Crystal	System	Theory	Remark	Log10 of the equilibrium fractional coverage by the intact molecule, ignoring reactions (250 °C)
amorphous SiO2 with 4.1×10¹⁴ OH/cm²	tricarbonyl(cycloheptatriene)molybdenum adsorbed on a full inhibitor layer of trimethoxy(propyl)silane (bound by Si(nPr)(OMe)3 + H* → SiC5H13O2* + CH4O; 2.8 per nm²), less one molecule per cell,, 1.45 nm² cell, gas at 10 Pa	transition-state theory on r2SCAN+rVV10	not checked against measurements; one patch of a glass that a learned potential made; the slab has a lower form; with estimated vibrations	-5.7